DFT results

Calculations on CuGdO3 (Pbcm) with r²SCAN yield a density of 7.14 g/cm³, an energy above competing phases of 5 meV/atom and a cohesive energy of 5.52 eV/atom.
Calculations on PtGe2 (platinum digermanide) (Pnnm) with r²SCAN yield a density of 10.63 g/cm³, an energy above competing phases of 16 meV/atom, a cohesive energy of 4.79 eV/atom and a states at Fermi level of 0.34 per eV per atom.
With r²SCAN, we obtain for BiO6TeY (P2_12_12_1) a density of 6.80 g/cm³, an energy above competing phases of -5 meV/atom and a cohesive energy of 4.89 eV/atom.
With r²SCAN, we obtain for Lu2O2(O2) (Fmmm) a density of 7.16 g/cm³, an energy above competing phases of 219 meV/atom and a cohesive energy of 6.34 eV/atom.
With r2SCAN+rVV10, we obtain for BaSrTi2O6 (Cm) a density of 5.61 g/cm³, an energy above competing phases of 2 meV/atom and a cohesive energy of 6.60 eV/atom.
Calculations on CN2Nb4 (Cmmm) with r²SCAN yield a density of 8.09 g/cm³, an energy above competing phases of 63 meV/atom, a cohesive energy of 7.09 eV/atom and a states at Fermi level of 0.41 per eV per atom.
Calculations on CoTi4N3 (P63/mmc) with r²SCAN yield a density of 5.69 g/cm³, an energy above competing phases of 100 meV/atom, a cohesive energy of 6.20 eV/atom and a states at Fermi level of 0.61 per eV per atom.
Calculations on AlGe8Sb (Imm2) with r2SCAN+rVV10 yield a density of 5.07 g/cm³, an energy above competing phases of 48 meV/atom and a cohesive energy of 3.90 eV/atom.
With r²SCAN, we obtain for Al7MgO (P4/nmm) a density of 2.78 g/cm³, an energy above competing phases of 107 meV/atom, a cohesive energy of 3.85 eV/atom and a states at Fermi level of 0.28 per eV per atom.
Calculations on O23Pb8Ti8 (Pm) with r2SCAN+U yield a density of 7.68 g/cm³ and an energy above competing phases of 69 meV/atom.
With r²SCAN, we obtain for W5B4C (P-4m2) a density of 15.53 g/cm³, an energy above competing phases of 88 meV/atom, a cohesive energy of 7.47 eV/atom and a states at Fermi level of 0.35 per eV per atom.
With r²SCAN, we obtain for CaMgScN2 (P3m1) a density of 2.90 g/cm³, an energy above competing phases of 125 meV/atom, a cohesive energy of 4.74 eV/atom and a states at Fermi level of 0.14 per eV per atom.
Calculations on BaO4Ru2 (Pmmn) with r²SCAN yield a density of 6.97 g/cm³, an energy above competing phases of 194 meV/atom and a cohesive energy of 5.24 eV/atom.
With r2SCAN+rVV10, we obtain for In2AsP (Cmmm) a density of 4.94 g/cm³, an energy above competing phases of 81 meV/atom and a cohesive energy of 3.25 eV/atom.
Calculations on F6Rb3Tb (I4/mmm) with r²SCAN yield a density of 3.70 g/cm³ and an energy above competing phases of 124 meV/atom.
Calculations on CoCuPd2 (P-6m2) with r²SCAN yield a density of 10.44 g/cm³, an energy above competing phases of 101 meV/atom, a cohesive energy of 4.18 eV/atom and a states at Fermi level of 0.83 per eV per atom.